rev-vdW-DF2 predicts that H transfer from adsorbed SiHOCH(CH₃)₂ to the Si/Ti-terminated C54-TiSi₂(131) surface (unit cell with a < b < c) to give SiOCH(CH₃)₂* and H* (remark: this method missed its lab check) has an activation barrier from the adsorbed reactant of 0.57 eV.
rev-vdW-DF2 predicts that the reaction Ru(CH2CHCHCH2)(PhEt)* → Ru(cyclo[C(CH2CH2)CHCHCHCHCH])(CH2CHCHCH2)* + H* on Ru(10-15) precovered with 5.9 NH per nm² (1.69 nm² cell, PhEt: ethylbenzene) (remark: this method missed its lab check on clean surfaces' barriers; the layer rearranges into a higher form than its reference, and a lower one may exist; the barrier may be far too high, as the path may not begin at the reactant's lowest pose; the search may have missed a lower arrangement of the layer) has an activation barrier from the adsorbed reactant of 0.99 eV.
RPBE//rev-vdW-DF2 gives the reaction Ti(N(CH3)2)2Cl2* → Ti(N(CH3)2)2Cl* + Cl* on Al-terminated Al3Ti(110) precovered with 8.6 C per nm² (1.4 nm² cell) (remark: the surface itself rearranges; the layer rearranges into a lower form than its reference; it may split as it lands; the layer has a lower arrangement that the search missed; the barrier may be too high, as the path starts above the reactants' lowest state; counts from the reactant's rearranged layer; may include a further rebuilding of the surface; the barrier may be too low, as DFT didn't follow the whole path) an activation barrier from the adsorbed reactant of 0.29 eV.
RPBE//rev-vdW-DF2 predicts that the reaction MoO2I2* → MoO2I* + I* on Mo(110) precovered with 14.3 Zn per nm² (1.12 nm² cell) (remark: an adsorbed state may be short-lived; it may split as it lands; the top lies below the separated reactants or products) has an activation barrier from the adsorbed reactant of -0.02 eV.
rev-vdW-DF2 gives the reaction Rh(CH2CHCHCH2)(Cp)* → Rh(Cp)* + CH2CHCHCH2* on Rh(111) precovered with 1.9 (Cp) per nm² (1.57 nm² cell) (remark: this method missed its lab check on clean surfaces' barriers; an adsorbate's ring lies on the surface, and has nearly left its metal; an adsorbed state may be short-lived; the barrier may be too high, as the path starts above the reactants' lowest state; DFT didn't follow the whole path) an activation barrier from the adsorbed reactant of 1.24 eV.
r2SCAN+rVV10//rev-vdW-DF2 gives the reaction Si2Cl6* → 2 SiCl3* on Ni-terminated δ-Ni2Si(100) (axes b < a < c) precovered with 3.8 Cl per nm² (1.05 nm² cell) (remark: the same calculation in rev-vdW-DF2 missed its lab check on clean surfaces' barriers; the layer rearranges into a higher form than its reference, and a lower one may exist; the barrier may be too high, as the path starts above the reactants' lowest state; the surface itself rearranges; only an estimate, as no saddle converged) an activation barrier from the adsorbed reactant of 0.51 eV.
r2SCAN+rVV10//rev-vdW-DF2 predicts that Si₃H₈(ad) → SiH₃SiH₂SiH₂(ad) + H(ad) on Ni/Si-terminated NiSi(111) precovered with 6.9 × 10¹⁴ Cl atoms/cm² (1.16 nm² cell) (remark: the same calculation in rev-vdW-DF2 missed its lab check on clean surfaces' barriers; an adsorbed state may be short-lived) has an activation barrier from the adsorbed reactant of 0.26 eV.
rev-vdW-DF2 gives SiF₂CH₃(ads) → SiFCH₃(ads) + F(ads) on Si-terminated Mo₅Si₃(110) (remark: this method missed its lab check) an activation barrier from the adsorbed reactant of 0.48 eV.
r2SCAN+rVV10//rev-vdW-DF2 predicts that the reaction Ti(CH3CH(CH2)CH3)CpCl2* → TiCpCl2* + CH3CH(CH2)CH3* on Al-terminated γ-TiAl(110) (remark: the same calculation in rev-vdW-DF2 missed its lab check; a lower path, on which other bonds change too, may exist; the slab's lower magnetic state isn't used) has an activation barrier from the adsorbed reactant of 0.97 eV.
optB88-vdW//rev-vdW-DF2 gives the elementary step cyclo[C(CH₂O)CHCHCHCH]* → cyclo[C(CHO)CHCHCHCH]* + H* on the Pt(111) surface (remark: the same calculation in rev-vdW-DF2 missed its lab check) an activation barrier from the adsorbed reactant of 0.40 eV.
r2SCAN+rVV10//rev-vdW-DF2 gives the reaction Si2Cl6* → SiCl2SiCl3* + Cl* on Si-terminated NiSi2(111) precovered with 5.2 CH2CHCH2 per nm² (1.15 nm² cell) (remark: the same calculation in rev-vdW-DF2 missed its lab check on clean surfaces' barriers; the surface itself rearranges; the layer has a lower arrangement that the search missed; the search may have missed a lower arrangement of the layer; the barrier may be too low, as DFT didn't follow the whole path) an activation barrier from the adsorbed reactant of 2.43 eV.
r2SCAN+rVV10//rev-vdW-DF2 predicts that the splitting of surface-bound SiCl₄ into adsorbed SiCl₃ and one chlorine adatom on the silicon-terminated (112) face of tetragonal WSi₂ precovered with 2.4 oxygen atoms per square nanometer (1.24 nm² cell) (remark: the same calculation in rev-vdW-DF2 missed its lab check on clean surfaces' barriers; the layer rearranges into a lower form than its reference; the layer has a lower arrangement that the search missed; counts from the reactant's rearranged layer; the top may be too high, as its layer is in a higher form than the reactant's) has an activation barrier from the adsorbed reactant of 1.02 eV.
optB88-vdW//rev-vdW-DF2 gives the SiH₃N(CH₃)₂* → SiH₂N(CH₃)₂* + H* step on Si-terminated CoSi₂(111) at a N(CH₃)₂ precoverage of 3.6 nm⁻² (1.12 nm² cell) (remark: the same calculation in rev-vdW-DF2 missed its lab check on clean surfaces' barriers) an activation barrier from the adsorbed reactant of 0.78 eV and an energy of the transition state relative to the gas-phase reactant of 0.18 eV.
optB88-vdW//rev-vdW-DF2 predicts that the decomposition of chemisorbed or physisorbed HfH(NH)Cl to surface-bound Hf(NH)Cl and H on Hf/N-terminated HfN(100) (remark: the same calculation in rev-vdW-DF2 missed its lab check) has an activation barrier from the adsorbed reactant of 0.88 eV.
r2SCAN+rVV10//rev-vdW-DF2 gives the reaction MoOBr* → MoBr* + O* on Mo/Si-terminated tetragonal MoSi2(110) (remark: the same calculation in rev-vdW-DF2 missed its lab check; the saddle has no imaginary mode on a rigid slab) an activation barrier from the adsorbed reactant of 1.39 eV.
optB88-vdW//rev-vdW-DF2 gives the cleavage of C₂H₂* into CHC* and H* on Al/Cu-terminated η2-CuAl(001) (setting with b shortest and a longest) (remark: the same calculation in rev-vdW-DF2 missed its lab check) an activation barrier from the adsorbed reactant of 1.65 eV and an energy of the transition state relative to the gas-phase reactant of -0.52 eV.
rev-vdW-DF2 gives the reaction HCl* → Cl* + H* on Al/Rh-terminated RhAl(110) precovered with 6.9 Cl per nm² (1.01 nm² cell) (remark: this method missed its lab check on clean surfaces' barriers; an adsorbed state may be short-lived) an activation barrier from the adsorbed reactant of 0.28 eV.
RPBE//rev-vdW-DF2 predicts that the reaction SiClF* → SiF* + Cl* on Si-terminated ZrSi2(021) (axes c < a < b) (remark: the barrier may be too low, as DFT didn't follow the whole path; the saddle is mainly another motion than the bond's breaking) has an activation barrier from the adsorbed reactant of 0.38 eV.
r2SCAN+rVV10//rev-vdW-DF2 predicts that CpAl(CH₃CH(CH₂)CH₃)(ads) → Al(CH₃CH(CH₂)CH₃)(ads) + Cp(ads) on the Al/Ru-terminated (110) surface of RuAl (remark: the same calculation in rev-vdW-DF2 missed its lab check; an adsorbate's ring lies on the surface, and has nearly left its metal; the slab's lower magnetic state isn't used) has an activation barrier from the adsorbed reactant of 0.14 eV.
RPBE//rev-vdW-DF2 gives the reaction CH3CH2CHC* → CH3CHCHC* + H* on Si-terminated HfSi(210) (axes b < c < a) an activation barrier from the adsorbed reactant of 0.59 eV.
r2SCAN+rVV10//rev-vdW-DF2 gives the reaction Al(CH3CH(CH2)CH3)3F* → Al(CH3CH(CH2)CH3)3* + F* on Al-terminated D023-ZrAl3(110) (remark: the same calculation in rev-vdW-DF2 missed its lab check; only an estimate, as no saddle converged; a reactant or product has no intact minimum) an activation barrier from the adsorbed reactant of 0.93 eV.
RPBE//rev-vdW-DF2 gives the reaction SiH3Cl* → SiH3* + Cl* on Si-terminated NbSi2(10-12) precovered with 6.5 Br per nm² (1.53 nm² cell) (remark: the surface itself rearranges; only an estimate, as no saddle converged; the reactant is unbound in this method, so this means little) an activation barrier from the adsorbed reactant of 1.62 eV.
RPBE//rev-vdW-DF2 gives the reaction Al(N(CH3)2)(iPr-amd)* → Al(N(CH3)2)* + iPr-amd* on Al-terminated Ni2Al3(10-11) (iPr-amd: N,N'-diisopropylacetamidinate) (remark: a much lower path may exist; DFT didn't follow the whole path) an activation barrier from the adsorbed reactant of 1.24 eV.
optB88-vdW//rev-vdW-DF2 predicts that the reaction CHCHCHCHCHCH* → CHCHCHCHCCH* + H* on W(110) (remark: the same calculation in rev-vdW-DF2 missed its lab check) has an activation barrier from the adsorbed reactant of 0.17 eV.
RPBE//rev-vdW-DF2 predicts that scission of surface-bound CHCHCCHC into surface-bound CHCHCCH and a carbon adatom on the Al termination of NiAl(100) has an activation barrier from the adsorbed reactant of 1.27 eV.
rev-vdW-DF2 predicts that the surface reaction CH₃C(CH)(O)O_ads → CH₃C(C)(O)O_ads + H_ads on single-crystal Ir(100) (remark: this method missed its lab check) has an activation barrier from the adsorbed reactant of 0.77 eV.
rev-vdW-DF2 gives BH₂N(C(CH₃)(NCH(CH₃)₂))(CH(CH₃)₂)* → iPr-amd* + BH₂* on Cu(111) (iPr-amd: N,N'-diisopropylacetamidinate) (remark: this method missed its lab check; a lower, chelated state may have been missed) an activation barrier from the adsorbed reactant of 1.21 eV.
optB88-vdW//rev-vdW-DF2 predicts that the reaction Ta(NH3)Cp(CO)2* → Ta(NH2)Cp(CO)2* + H* on N-terminated ε-TaN(10-11) (remark: the same calculation in rev-vdW-DF2 missed its lab check; a bond is so stretched that an adsorbate may be little more than its pieces; a pose with a barely broken bond is lower) has an activation barrier from the adsorbed reactant of 0.75 eV.
r2SCAN+rVV10//rev-vdW-DF2 predicts that H abstraction from adsorbed Cu(acac)2, giving Cu(CH₃C(O)CHC(CH₂)O)(acac)* and H*, on θ-CuAl₂(001) (Al termination) bearing a C₂H₅ precoverage of 5.5 nm⁻² (1.83 nm² cell, acac: acetylacetonate) (remark: the same calculation in rev-vdW-DF2 missed its lab check on clean surfaces' barriers; the surface itself rearranges; the layer rearranges into a higher form than its reference, and a lower one may exist; an adsorbed state may be short-lived; it may split as it lands) has an activation barrier from the adsorbed reactant of 1.49 eV.
RPBE//rev-vdW-DF2 gives the reaction SiH3Cl* → SiH2Cl* + H* on Si-terminated TaSi2(10-12) precovered with 6.5 I per nm² (1.53 nm² cell) (remark: the surface itself rearranges; an adsorbed state may be short-lived; the barrier may be far too high, as the path may not begin at the reactant's lowest pose; the layer rearranges into a higher form than its reference, and a lower one may exist; the search may have missed a lower arrangement of the layer; getting through the layer probably has a higher barrier; the reactant is unbound in this method, so this means little) an activation barrier from the adsorbed reactant of 1.85 eV.
optB88-vdW//rev-vdW-DF2 predicts that the reaction Co(tmeda)Cl2* → Co(CH3N(CH2)CH2CH2N(CH3)CH3)Cl2* + H* on Co/Si-terminated CoSi(100) precovered with 5.1 CH3 per nm² (1.56 nm² cell, tmeda: tetramethylethylenediamine) (remark: the same calculation in rev-vdW-DF2 missed its lab check on clean surfaces' barriers; the barrier may be too low, as DFT didn't follow the whole path) has an activation barrier from the adsorbed reactant of 1.73 eV and an energy of the transition state relative to the gas-phase reactant of -0.44 eV.
rev-vdW-DF2 gives the dissociation of adsorbed Al(CH₃)₂Cl into adsorbed Al(CH₃)Cl and CH₃ on the Al/Co-terminated CoAl(110) surface already bearing 6.6 CH₃ per nm² (0.91 nm² cell) (remark: this method missed its lab check on clean surfaces' barriers; the layer rearranges into a higher form than its reference, and a lower one may exist; an adsorbed state may be short-lived; the barrier may be too high, as the path starts above the reactants' lowest state; the saddle has no imaginary mode on a rigid slab) an activation barrier from the adsorbed reactant of 1.00 eV.